Calculated properties

r²SCAN gives a Zn atom (bonded to 4 O; 3.46 Å from the defect) at interstitial H (charge -1; as H on metal; nearest metals Zn at 1.6 Å, Zn at 1.7 Å, Zn at 2.7 Å, In at 2.9 Å and Zn at 3.2 Å) in amorphous In-Zn mixed oxide with a molar In-to-Zn ratio of 1:3 (remark: such values missed their lab check; a learned potential made the glass; usually not the lowest form at this charge; includes a lasting rearrangement of the glass) a ⁶⁷Zn NQCC (C_Q) of 16.4 MHz and a quadrupolar asymmetry of 0.80.

HSE06 on r2SCAN geometries predicts that a Zn atom (bonded to 4 O; 3.48 Å from the defect) at an O vacancy holding one H (charge +1; as H on metal; the missing O was bonded to 2 Ga and 1 Zn; nearest metals Ga at 1.6 Å, Zn at 1.9 Å, Ga at 2.1 Å, Zn at 3.4 Å and Zn at 3.7 Å) in amorphous Ga-Zn mixed oxide with a molar Ga-to-Zn ratio of 2:1 (remark: such values missed their lab check; a learned potential made the glass) has a ⁶⁷Zn NQCC (C_Q) of 36.7 MHz.

r²SCAN gives a Zn atom (bonded to 4 O; 2.77 Å from the defect) at interstitial H (charge -1; as H on metal; nearest metals Zn at 1.7 Å, Zn at 1.7 Å, Zn at 2.2 Å, Zn at 2.8 Å and Zn at 3.4 Å) in amorphous Ga-Zn mixed oxide with a molar Ga-to-Zn ratio of 1:5 (remark: such values missed their lab check; a learned potential made the glass; usually not the lowest form at this charge) a ⁶⁷Zn NQCC (C_Q) of 13.8 MHz and a quadrupolar asymmetry of 0.39.

HSE06 on r2SCAN geometries gives a Zn atom (bonded to 4 O; 2.79 Å from the defect) at an O vacancy holding one H (charge -1; as H on metal; the missing O was bonded to 1 In and 2 Ga; nearest metals In at 1.8 Å, Ga at 1.8 Å, Ga at 2.4 Å, Zn at 2.8 Å and In at 2.9 Å) in amorphous indium gallium zinc oxide with an atomic ratio of In:Ga:Zn = 2:3:1 (remark: such values missed their lab check; a learned potential made the glass; metals trap two of the electrons, and in HSE06 such forms are almost never as stable as charge +1) a ⁶⁷Zn NQCC (C_Q) of 21.3 MHz.

LAK on r2SCAN geometries predicts that a Zn atom (bonded to 4 O; 3.93 Å from the defect) at an O vacancy (charge +2; the missing O was bonded to 1 Ga and 2 Zn; nearest metals Ga at 2.3 Å, Zn at 2.4 Å, Zn at 2.9 Å, Ga at 2.9 Å and Ga at 3.1 Å) in amorphous Ga-Zn mixed oxide with a molar Ga-to-Zn ratio of 1:1 (remark: such values missed their lab check; a learned potential made the glass) has a ⁶⁷Zn NQCC (C_Q) of -31.0 MHz.

HSE06 on r2SCAN geometries predicts that a Zn atom (bonded to 4 O; 3.82 Å from the defect) at an O vacancy (charge +2; the missing O was bonded to 2 In and 2 Zn; nearest metals In at 2.4 Å, In at 2.5 Å, Zn at 2.6 Å, Zn at 2.6 Å and Zn at 3.4 Å) in amorphous In-Zn mixed oxide with a molar In-to-Zn ratio of 1:5 (remark: such values missed their lab check; a learned potential made the glass) has a ⁶⁷Zn NQCC (C_Q) of 12.2 MHz.

HSE06 on r2SCAN geometries predicts that a Zn atom (neighbours O at 1.84, 1.93, 1.94 and 2.10 Å; nearest metal Ga at 2.89 Å; 2.39 Å from the defect) at an O vacancy (charge +2; the missing O was bonded to 1 In, 1 Ga and 1 Zn; nearest metals In at 2.1 Å, Ga at 2.1 Å, Zn at 2.4 Å, In at 3.2 Å and Ga at 3.3 Å) in amorphous In-Ga-Zn oxide (In:Ga:Zn = 3:1:1) (remark: such values missed their lab check; a learned potential made the glass; the sign means little, as η is near 1) has a ⁶⁷Zn NQCC (C_Q) of -30.1 MHz and a quadrupolar asymmetry of 0.97.

LAK on r2SCAN geometries gives a Zn atom (neighbours O at 1.90, 1.98, 1.99 and 2.04 Å; nearest metal Zn at 2.82 Å; 2.39 Å from the defect) at an O vacancy (charge +2; the missing O was bonded to 2 In and 1 Zn; nearest metals Zn at 2.4 Å, Zn at 2.6 Å, In at 2.7 Å, In at 3.0 Å and In at 3.1 Å) in amorphous indium gallium zinc oxide with an atomic ratio of In:Ga:Zn = 2:1:3 (remark: such values missed their lab check; a learned potential made the glass) a ⁶⁷Zn NQCC (C_Q) of -21.4 MHz and a quadrupolar asymmetry of 0.15.